Calculated properties

With r2SCAN+rVV10, we obtain for the (010) surface of Ni12In6TaTe12 in P21/m (no spin) a γ_surf of 0.7 J/m². With r2SCAN, we obtain for the (011) surface plane of AlOSnTi6 in Pmn2_1 a γ_surf of 1.9 J/m². With r2SCAN, we obtain for the (321) surface plane of Ge3Ti4 in I-43d a γ_surf of 1.9 J/m². Calculations on the (100) surface plane of Co14Mn4V in P-1 with r2SCAN yield a γ_surf of 2.6 J/m². Calculations on the (20-21) surface of LaP in P63/mmc with r2SCAN yield a γ_surf of 0.9 J/m². With r2SCAN, we obtain for the (101) surface of Cs2Ba4NiZn4Si29 in I-4 (no spin) a γ_surf of 0.8 J/m². With r2SCAN, we obtain for the (100) surface plane of orthorhombic perovskite CoLuO3 (spin-paired calculation) a γ_surf of 1.9 J/m². With r2SCAN+rVV10, we obtain for the (102) surface plane of Br3Cs2Cu2I3Mg in P2_1/m a γ_surf of 0.2 J/m². With r2SCAN, we obtain for the (021) surface plane of Os3ReSc2TaZr in Pmm2 a γ_surf of 2.8 J/m². With r2SCAN, we obtain for the (001) surface plane of Al13Ge2Zr5 in Immm a γ_surf of 1.7 J/m². Calculations on the (10-1) surface plane of Gd2O2Se3V2 in C2/m with r2SCAN yield a γ_surf of 0.8 J/m². Calculations on the (21-30) surface of Y6Pt7Zn in R-3 with r2SCAN yield a γ_surf of 1.2 J/m². With r2SCAN, we obtain for the (001) surface of CsSc3Ru2Sn in I4/mmm a γ_surf of 0.0 J/m². With r2SCAN, we obtain for the (0001) surface plane of Al38N39V in P31m a γ_surf of 2.2 J/m². With r2SCAN, we obtain for the (20-1) surface plane of IrMg6O36V11 in Cm a γ_surf of 0.8 J/m². Calculations on the (10-1) surface of NiPd7In2Al2 in Pm (no spin) with r2SCAN+rVV10 yield a γ_surf of 1.8 J/m². Calculations on the (01-13) surface of CsNO2 in P3121 with r2SCAN yield a γ_surf of 0.1 J/m². With r2SCAN, we obtain for the (001) surface plane of O3Ti2 in Immm a γ_surf of 1.3 J/m². Calculations on the (100) surface of Zr5Ge3O16 in I-4 with r2SCAN yield a γ_surf of 1.7 J/m². With r2SCAN, we obtain for the (101) surface plane of N2SnZn in P-4m2 (remark: may be polar) a γ_surf of 2.0 J/m². With r2SCAN, we obtain for the (110) surface plane of Co2GeSiTa2 in P-4m2 (spin-paired calculation) a γ_surf of 3.0 J/m². With r2SCAN+rVV10, we obtain for the (101) surface plane of BiLi7S2 in Pnma (remark: may be polar) a γ_surf of 0.7 J/m². Calculations on the (011) surface plane of Ca2GeSr2Te2 in Fdd2 with r2SCAN+rVV10 yield a γ_surf of 0.7 J/m². Calculations on the (100) surface of MgTi3N4 in Pm-3m with r2SCAN yield a γ_surf of 1.4 J/m².